(10-11) rhombohedral GeVO2 surface (R-3m), O termination above V by r2SCAN -> workfunction 4.95 eV
(001) tetragonal La2FeCoSi2 surface (P-4m2), La termination above Si by r2SCAN -> m_loc of the uppermost Fe sites 1.21 Bohr magnetons, m_loc of the uppermost Co sites 0.96 Bohr magnetons
SnS1.889Te0.111 (P-3m1), random mixed crystal by HSE06 -> theoretical electronic band gap E_g with SOC included 1.64 eV
hexagonal BN, Ca hopping between interstitial positions, q = +2 by RPA+ on r2SCAN's orbitals (remark: this method missed its lab check) -> energy barrier for diffusion within the (0 0 1) plane 0.40 eV
Ti0.25Sc0.75B2 (P6/mmm), random mixed crystal by r2SCAN -> V/N 9.6 Å^3/atom
TbMgCo4 (F-43m), (100) surface, ending in half a plane of Mg over 2 Co by r2SCAN -> outward relaxation of surface Mg atoms relative to the slab center 0.00 angstrom
monoclinic LiGaW2O8 (P2/c), F-for-O substitution (F_{O}), at (0.37, 0.38, 0.43), Wyckoff 4g, synthesis conditions most conducive to this defect by r2SCAN with HSE06 band edges -> defect formation energy at the valence band maximum (q = +1) -2.52 eV, defect formation energy at the valence band maximum (q = 0) 1.17 eV, defect formation energy at the valence band maximum (q = -1) 5.58 eV
clinopyroxene ZnSiO3 (C2/c), Al on Si's site by HSE06 (remark: further charges may be stable) -> charge-state transition level (1+/0) referenced to the VBM 0.44 eV, charge-state transition level (1+/0) under the CBM 5.10 eV, charge-state transition level (0/1−) referenced to the VBM 1.05 eV, charge-state transition level (0/1−) under the CBM 4.50 eV
(001) orthorhombic SmPdGa surface (Pnma), Sm termination above Pd by r2SCAN -> surface energy 1.48 J m-2
β-K2SO4-type Ba2SiO4, N-for-O substitution (N_{O}), 4c (0.49, 0.25, 0.58) by HSE06 -> full width at half maximum of the emission band at 300 K for electron capture at charge 0 0.70 eV
Be2C (Fm-3m), Al on C's site by r2SCAN with HSE06 band edges (remark: further charges may be stable) -> charge-state transition level (0/1−) referenced to the VBM 1.41 eV, charge-state transition level (0/1−) under the CBM 0.50 eV
(100) tetragonal ThBi2 surface (P4/nmm), ThBi2 termination above ThBi2 by r2SCAN+rVV10 -> outward relaxation of surface Th atoms relative to the slab center -0.36 angstrom, outward relaxation of surface Bi atoms relative to the slab center 0.14 angstrom
Ca4Nb2O9 (P21/c), Nb vacancy, site 4e at 0.33 0.51 0.16 by r2SCAN with HSE06 band edges -> no. of unpaired electrons for defect charge +3 0.00, no. of unpaired electrons for defect charge +2 1, no. of unpaired electrons for defect charge +1 0.00, no. of unpaired electrons for defect charge -1 0.00, no. of unpaired electrons for defect charge -2 1, no. of unpaired electrons for defect charge -3 0.00
tetragonal Ba3Ga2O6 (I4/mmm), vacant O site (Va_{O}), at (0, 0.5, 0.09), Wyckoff 8g, synthesis conditions most conducive to this defect by r2SCAN with HSE06 band edges (remark: further charges may be stable; The perfect crystal gains by a distortion that a defect or a carrier set off in another calculation, so it is probably unstable at 0 K, and these numbers are for the undistorted form; Its formation energy is below zero at every Fermi level, so either the crystal takes up this defect in bulk, or a competing phase that would limit it isn't listed) -> defect formation energy at the valence band maximum (q = +2) -4.92 eV, defect formation energy at the valence band maximum (q = +1) -2.58 eV, defect formation energy at the valence band maximum (q = 0) -0.18 eV
GaSb, H hopping between interstitial positions, q = +1 by HSE06 -> three-dimensional migration energy 0.57 eV
boron subarsenide (B6As), vacant B site (Va_{B}), Wyckoff position 18h (0.1, 0.9, 0.38) by r2SCAN with HSE06 band edges (remark: further charges may be stable) -> charge-state transition level (1−/2−) referenced to the VBM 2.89 eV, charge-state transition level (1−/2−) under the CBM 0.51 eV